* monoclinic Hf2TiNi3PdAs4 [No. 6]: r²SCAN Fermi-level DOS including spin-orbit effects 0.12 per eV per atom
* hexagonal Y2Si [No. 189]: r²SCAN net spin moment 0.66 μ_B/atom
* La2MgIr3Sb4 [P-4m2]: r²SCAN abs(C_Q) for Mg 2.46 MHz, highest nuclear quadrupole resonance frequency of magnesium 0.737 MHz
* orthorhombic Pd3Au4Bi [No. 71]: r²SCAN plasma energy ħω_p 5.27 eV, root-mean-square Fermi velocity 6.36 ×10⁵ m/s, λ × ρ_0 12.2 ×10⁻¹⁶ Ω m², ħω_p,min 4.53 eV, maximum Drude plasma frequency 5.88 eV, resistivity × MFP along the best axis 10.4 ×10⁻¹⁶ Ω m²
* hexagonal NdCuAl [No. 189]: r²SCAN imaginary part of the interband dielectric function at 0.5 eV 56, imaginary part of the interband dielectric function at 0.75 eV 40, imaginary part of the interband dielectric function at 1 eV 36, imaginary part of the interband dielectric function at 1.25 eV 33, imaginary part of the interband dielectric function at 1.5 eV 27, imaginary part of the interband dielectric function at 2 eV 22
* orthorhombic La3AlS6 [No. 36]: r²SCAN+rVV10 shifted to the HSE06 gap direct-transition absorption onset at α = 1 × 10⁴ cm⁻¹ 3.37 eV, calculated offset of the absorption onset above the band gap 0.31 eV, direct-transition absorption onset at α = 10 × 10⁴ cm⁻¹ 3.96 eV, direct contribution to the absorption coefficient at 589 nm 0.00 per μm, ideal PCE at 0.5 μm absorber thickness (direct transitions only) 2.1 %
* BiAuOTe [P4/nmm]: r²SCAN shifted to the HSE06 gap + SOC ordinary index n_o at 589 nm (E ⊥ c) 3.82, c-axis refractive index at 589 nm 4.51
* Au3PoO6 [C2/m]: r²SCAN first-neighbor distance r(Au–O) 2.00 Å, first-neighbor distance r(Po–O) 2.23 Å